Calculated properties

Q: What does RPBE ΔSCF on r2SCAN+rVV10 geometries give for a Cl atom (in Cl4W; bonded to W, and to Pd of the surface; one of 3 alike) of the adsorbed product of the step WCl5 → WCl4* + Cl* on bare Pd(111) (coverage 0.95 per nm²) (remark: not checked against measurements; the product may have lower forms)?
A: The Cl 2p3/2 binding energy shift relative to Cl bonded to H in gas-phase HCl (work function of the adsorbate-free surface added) is -4.08 eV.

Task: estimate the r2SCAN ΔSCF on r2SCAN+rVV10 geometries result for a Cl atom (bonded to Hf; one of 3 alike) of intact adsorbed HfCl4 on bare (111) surface of cubic bixbyite In2O3 (adsorbed at an areal density of 0.56/nm²) (remark: not checked against measurements; partly dissociated, with a bond stretched by over 18%; at best metastable, as a reacted form is lower).
Answer: Cl 2p3/2 core-level shift (CLS) from the line of Cl bound to Hf in gas-phase HfCl4 -2.32 eV, Cl 2p3/2 BE shift, initial-state part (reference: Cl bonded to Hf in gas-phase HfCl4) -1.31 eV and final-state contribution to the Cl 2p3/2 core-level shift relative to Cl bonded to Hf in gas-phase HfCl4 -1.01 eV

Task: estimate the r2SCAN ΔSCF on r2SCAN+rVV10 geometries result for a Cl atom (bonded to Zr; accepting an H bond from O; one of 4 alike) of intact adsorbed ZrCl4 on hydroxylated MgO(111) surface with 13.1 bridging OH groups per nm² (adsorbed at an areal density of 1.09/nm²) (remark: not checked against measurements).
Answer: Cl 2p3/2 core-level shift (CLS) from the line of Cl bound to Zr in gas-phase ZrCl4 -5.35 eV, Cl 2p3/2 BE shift, initial-state part (reference: Cl bonded to Zr in gas-phase ZrCl4) -4.45 eV and final-state contribution to the Cl 2p3/2 core-level shift relative to Cl bonded to Zr in gas-phase ZrCl4 -0.90 eV

Q: What does PBEsol ΔSCF on r2SCAN+rVV10 geometries give for a Cl atom (bonded to 3 Ta of the surface; one of 4 alike) of reacted MoCl5 (split into Mo (on Ta) and 5 × Cl (on Ta)) on adsorbate-free Ta (110) facet (adsorbed at an areal density of 0.81/nm²) (remark: not checked against measurements; other products may be lower)?
A: The Cl 2p3/2 binding energy shift relative to Cl bonded to H in gas-phase HCl (work function of the adsorbate-free surface added) is -2.88 eV.

Q: What does HSE06 ΔSCF on r2SCAN+rVV10 geometries give for a Cl atom (in Cl4Ta; bonded to Ta; one of 2 alike) of the adsorbed product of the step O-H* + TaCl5 → O-TaCl4* + HCl on hydroxylated monoclinic HfO2(-111), with 2.3 terminal OH and 2.3 bridging OH per nm² (coverage 0.76 per nm²) (remark: not checked against measurements; the product may have lower forms)?
A: The Cl 2p3/2 binding energy shift with respect to the mean Cl bonded to Ta in the free TaCl5 molecule (5 atoms) is -2.32 eV.

Q: What does PBEsol ΔSCF on r2SCAN+rVV10 geometries give for a Cl atom (in Cl3HOV; bonded to V; one of 2 alike) of the adsorbed product of the step O-H* + VOCl3 → O-VCl3(OH)* on α-cristobalite SiO2(101) with 4.9 single silanols per nm² (coverage 0.61 per nm²) (remark: not checked against measurements; the product may have lower forms)?
A: The Cl 2p3/2 core-level shift (CLS) from the line of Cl bound to V in gas-phase VOCl3 is -1.72 eV.

Task: estimate the HSE06 ΔSCF on r2SCAN+rVV10 geometries result for a Cl atom (bonded to Si; one of 4 alike) of intact adsorbed Si2Cl6 on bare AlN(10-10) (coverage 1.08 per nm²) (remark: not checked against measurements; at best metastable, as a reacted form is lower).
Answer: Cl 2p3/2 core-level shift (CLS) from the line of Cl bound to Si in gas-phase Si2Cl6 -0.50 eV

Q: What does HSE06 ΔSCF on r2SCAN+rVV10 geometries give for a Cl atom (bonded to 3 Zn of the surface) of reacted TiCl4 (split into Cl3Ti (on F, O and Zn) and Cl (on Zn)) on fluorinated wurtzite ZnO(10-10) with 11.9 F per nm² (adsorbed at an areal density of 0.75/nm²) (remark: not checked against measurements; the surface is metastable, as it has a lower form; other products may be lower)?
A: The Cl 2p3/2 core-level shift (CLS) from the line of Cl bound to Ti in gas-phase TiCl4 is 0.08 eV.